Computed values

α-cristobalite SiO2(101) with 4.9 single silanols per nm², C atom (in C5H5MgO3; bonded to H, 2 C and Mg) of the adsorbed product of the step O-Mg(C5H5)* + O3 → O-Mg(C5H5O3)* (earlier: MgCp2 binds at O-H and loses Cp as CpH), coverage 0.61 per nm² / PBEsol ΔSCF on r²SCAN+rVV10 geometries (remark: its lab check passed, but had no case like this; the product may have lower forms) / core-level C 1s binding energy (from the vacuum level of the adsorbate-free surface, calibrated to one measured line): 288.53 eV